Crystal	System	Method	Remark	Energy referenced to the polar Pca21 film [meV per formula unit]
non-polar orthorhombic (Pbcn) HfO2 with Sc on 6.25% of the cation sites and compensating vacancies on 1.56% of the O sites	clamped to the polar phase's (001) plane at -1% biaxial strain, in its own lowest orientation, one quasi-random Hf30Sc2O63 cell	GGA-PBEsol	not checked against measurements	69.9
noncentrosymmetric orthorhombic Pca2₁ polymorph of ZrO2	clamped to the polar phase's (011) plane at -2% biaxial strain, in its own lowest orientation	r²SCAN	not checked against measurements	0.0
non-polar orthorhombic (Pbcn) HfO2 with Gd on 6.25% of the cation sites and compensating vacancies on 1.56% of the O sites	clamped to the polar phase's (001) plane at -3% biaxial strain, in its own lowest orientation, one quasi-random Hf30Gd2O63 cell	HSE06 on r2SCAN+rVV10 geometries	not checked against measurements	-43.8
HfO2 in the tetragonal P42/nmc structure with Lu replacing 6.25% of the cations, charge-balanced by vacancies on 1.56% of the O sites	clamped to the polar phase's (111) plane at +2% biaxial strain, in its own lowest orientation, one quasi-random Hf30Lu2O63 cell	HSE06 on r2SCAN+rVV10 geometries	the same calculation in r2SCAN+rVV10 missed its lab check; the tetragonal cell is distorted, and is tetragonal only on average	20.8
monoclinic Hf0.5Zr0.5O2, space group P21/c, with Ti substituted on 12.5% of the cation sublattice	clamped to the polar phase's (001) plane at +2% biaxial strain, in its own lowest orientation, one quasi-random Hf14Zr14Ti4O64 cell	r2SCAN+rVV10	not checked against measurements	-65.9
Hf0.5Zr0.5O2 with the monoclinic P21/c structure, Ga acceptors on 12.5% of the cation sublattice, O-site vacancies (3.12%) providing charge compensation	clamped to the polar phase's (001) plane at -2% biaxial strain, in its own lowest orientation, one quasi-random Hf14Zr14Ga4O62 cell	DFT-LDA	not checked against measurements	-39.5
polar orthorhombic (Pca21) HfO2 with Gd on 12.5% of the cation sites and compensating vacancies on 3.12% of the O sites	clamped to the polar phase's (111) plane at +2% biaxial strain, in its own lowest orientation, one quasi-random Hf28Gd4O62 cell	DFT-LDA	not checked against measurements	0.0
Al-Ta co-doped m-Hf0.5Zr0.5O2 (P21/c), 6.25 cat% Al and 6.25 cat% Ta	clamped to the polar phase's (001) plane at -2% biaxial strain, in its own lowest orientation, one quasi-random Hf14Zr14Al2Ta2O64 cell	GGA-PBEsol	not checked against measurements	-49.1
tetragonal (P42/nmc) HfO2 doped with 6.25 at.% Ti (cation basis)	clamped to the polar phase's (001) plane at 0% biaxial strain, in its own lowest orientation, one quasi-random Hf30Ti2O64 cell	DFT-LDA	the same calculation in r2SCAN+rVV10 missed its lab check; the tetragonal cell is distorted, and is tetragonal only on average	56.7
ZrO2:Er (Pca2₁, 6.25% cation-site substitution, 1.56% of O sites vacant for charge balance)	clamped to the polar phase's (001) plane at 0% biaxial strain, in its own lowest orientation, one quasi-random Zr30Er2O63 cell	GGA-PBEsol	not checked against measurements	0.0
Hf0.5Zr0.5O2:Zn (Pca2₁, 3.12% cation-site substitution, 1.56% of O sites vacant for charge balance)	clamped to the polar phase's (001) plane at 0% biaxial strain, in its own lowest orientation, one quasi-random Zr16Hf15ZnO63 cell	HSE06 on r2SCAN+rVV10 geometries	not checked against measurements	0.0
monoclinic (P21/c) ZrO2 with Al on 6.25% of the cation sites and Ta on 6.25% of the cation sites	clamped to the polar phase's (001) plane at -2% biaxial strain, in its own lowest orientation, one quasi-random Zr28Al2Ta2O64 cell	r²SCAN	not checked against measurements	-42.4
Ba:Hf0.5Zr0.5O2 in the antipolar Pbca phase, 3.12 cation% Ba, with compensating V_O on 1.56% of O sites	clamped to the polar phase's (111) plane at 0% biaxial strain, in its own lowest orientation, one quasi-random Zr16Hf15BaO63 cell	GGA-PBEsol	not checked against measurements	-13.6
polar orthorhombic (Pca21) HfO2 with La on 6.25% of the cation sites and compensating vacancies on 1.56% of the O sites	clamped to the polar phase's (111) plane at +1% biaxial strain, in its own lowest orientation, one quasi-random Hf30La2O63 cell	r2SCAN+rVV10	not checked against measurements	0.0
Sc:ZrO2 in the antipolar Pbca phase, 12.5 cation% Sc, with compensating V_O on 3.12% of O sites	clamped to the polar phase's (001) plane at 0% biaxial strain, in its own lowest orientation, one quasi-random Zr28Sc4O62 cell	HSE06 on r2SCAN+rVV10 geometries	not checked against measurements	3.4
O-deficient monoclinic Hf0.5Zr0.5O2 (P21/c) with 3.12% of O sites vacant and uncompensated	clamped to the polar phase's (111) plane at +2% biaxial strain, in its own lowest orientation, one quasi-random Hf16Zr16O62 cell	HSE06 on r2SCAN+rVV10 geometries	not checked against measurements	-6.7